| compound | space group | case | theory | remark | result |
|---|---|---|---|---|---|
| PtSSe | R-3m | sheet, 1 layer | HSE06+D3 | - | calculated Eg^dir 2.490 eV |
| Pt13Ag3 | P-6m2 | neutral Pt vacancy (next to 2 Ag and 10 Pt), 48-atom cell, Pt-rich | r2SCAN | - | energy of formation 1.02 eV |
| TiNi2Cu(100) | Pmmn, no. 59 | 4.2 Å thick film | AM05 | - | DOS within ~0.2 eV of EF 0.699 states/eV per atom |
| SnGeSi6 | Pmm2, no. 25 | neutral tin vacancy (V_Sn), cell size N_atoms = 32 | HSE06 | doubtful: the moment doesn't fit the electron count, so bands are partly filled on this k-mesh | calculated occupied-unoccupied gap 0.000 eV; total spin moment per cell 0.750 μB; largest atomic spin magnetic moment 0.096 μB |
| Ni3Cu4 | R3m, no. 160 | - | PBEsol+DMFT | - | largest local d moment surviving at long times in the paramagnet 0.299 μB; highest instantaneous on-site magnetic moment of the d electrons 1.025 μB |
| Pd3Ni3AgAu2In6 | R3, no. 146 | - | HISS | - | DOS within ~0.4 eV of EF 0.338 states/eV per atom; PdNiAuIn2–PdNiAgIn2 mixing energy (P3m1 endmembers as reference) 1.192 meV atom⁻¹ |
| fluorite-type PtAl2 | - | vanadium at the platinum position, 1 of 8 replaced | r2SCAN+SOC | - | DOS within ~0.4 eV of EF 0.394 states/eV per atom; total spin moment per cell 4.365 μB; largest atomic spin magnetic moment 2.861 μB; maximum absolute m_orb over all atomic sites 0.022 μB |
| Y3NiZn2Al3(10-10) | P-62m, no. 189 | 12.0 Å thick film | optB86b-vdW | - | work function 3.23 eV |
| Fe5Si | P-3m1, no. 164 | - | LDA | - | DOS within ~0.2 eV of EF 0.866 states/eV per atom; electron spin polarization in an energy window around EF -5.64 %; largest atomic spin magnetic moment 2.285 μB |
| SrPt2B | P3212, no. 153 | chlorine at the boron position (Cl_B), 1 of 9 replaced | HSE06 | - | DOS within ~0.4 eV of EF 0.260 states/eV per atom |
| La5Rh2Bi | Fmmm | neutral Bi interstitial, 32-atom cell | r2SCAN | - | displacement d_max of the most displaced host atom 4.057 Å |
| Ga2Al3N5 | I-4m2, no. 119 | lead at the aluminum position (Pb_Al) (site 1 of 2), 1 of 15 replaced | HSE06 | doubtful: it includes the strain energy of another functional's geometry | energy of substitution 6.85 eV |